DFT results

Within PBEsol, Cu₂SiS₃ (space group Imm2, orthorhombic) is found to have a cell volume per atom of 17.1 Å³/atom.